First-principles data

R-3c LaAlO3(11-20) on F-43m BeSe(110); r2SCAN+rVV10 with HSE06 band edges; valence offset (film less substrate): -3.32 eV; conduction offset (film less substrate): -1.41 eV